Crystal, Space group, Method, Remark, Result
CaH4O2Br2, C2/m, r2SCAN, doubtful, hole mass (harmonic mean over directions) 1.623 m_e
FeCa2O3, Immm, r2SCAN, not the ground state; doubtful, hole mass (harmonic mean over directions) 5.696 m_e
YAlN2, P3m1, MS2, -, hole mass (harmonic mean over directions) 1.828 m_e
SnSr4GeO8, C2/m, r2SCAN, doubtful, hole mass (harmonic mean over directions) 1.506 m_e
CsYCdI6, P312, PBEsol, doubtful, hole mass (harmonic mean over directions) 1.512 m_e
Sr3P2, C2/m, r²SCAN+D4, doubtful, hole mass (harmonic mean over directions) 0.913 m_e
MgAs2O4, C2/m, PBEsol+D3, doubtful, hole mass (harmonic mean over directions) 1.720 m_e
Zn2Mg4GeO8, I4/mmm, r2SCAN, doubtful, hole mass (harmonic mean over directions) 0.971 m_e
Mg2SrAs2, I4/mmm, SCAN, -, hole mass (harmonic mean over directions) 0.430 m_e; median energy of the optical transitions 4.065 eV
BaPdH6, R-3m, LDA (VWN), -, hole mass (harmonic mean over directions) 0.482 m_e
TlBaO6I, P312, HISS+SOC, doubtful, hole mass (harmonic mean over directions) 7.352 m_e
IrPTe, Pca21, PBEsol, -, hole mass (harmonic mean over directions) 0.419 m_e; shear modulus (Hill average) 106.7 GPa; Young's modulus (Hill average) 265.2 GPa; Poisson's ratio (Hill average) 0.242; longitudinal speed of sound in a polycrystal 5.439 km/s
Cu2SbPS8, C2, LDA, -, hole mass (harmonic mean over directions) 0.936 m_e; energy of mixing from CuPS4 and CuSbS4 in the P-1 structure -0.445 meV/atom
Ag2GeSiS4, Fmm2, PBEsol, -, hole mass (harmonic mean over directions) 0.648 m_e; shear modulus (Hill average) 16.00 GPa; Young's modulus (Hill average) 43.78 GPa; Poisson's ratio (Hill average) 0.368; longitudinal speed of sound in a polycrystal 4.152 km/s
Sr2H3Br, P-3m1, BLYP, -, hole mass (harmonic mean over directions) 0.387 m_e; shear modulus (Hill average) 17.27 GPa; Young's modulus (Hill average) 43.85 GPa; elastic constant C11 59.69 GPa; elastic constant C12 28.15 GPa
AgCuLa2Zn2P4, Cm, r²SCAN+rVV10, -, hole mass (harmonic mean over directions) 0.300 m_e
HgNa2SiSe4, I-42m, r2SCAN, -, hole mass (harmonic mean over directions) 1.134 m_e; highest zone-centre vibration of the computed cell 429.7 cm⁻¹
GaInSSe, R3m, LDA (VWN), -, hole mass (harmonic mean over directions) 0.320 m_e
Sr2PCl, R-3m, LDA, -, hole mass (harmonic mean over directions) 0.652 m_e
AlGaAg2O4, I-4, HSE12, doubtful, hole mass (harmonic mean over directions) 2.343 m_e
Ag2Ba4AsP, P2/m, HISS, doubtful, hole mass (harmonic mean over directions) 0.817 m_e
KInO2, P63/mmc, PBEsol, doubtful, hole mass (harmonic mean over directions) 1.679 m_e
Be2Cd2SeTe3, Fmm2, PBEsol, -, hole mass (harmonic mean over directions) 0.241 m_e; shear modulus (Hill average) 23.15 GPa; Young's modulus (Hill average) 60.57 GPa; Poisson's ratio (Hill average) 0.308; longitudinal speed of sound in a polycrystal 3.868 km/s
VNa3S2Se2, Cmm2, HSE06, doubtful, hole mass (harmonic mean over directions) 4.055 m_e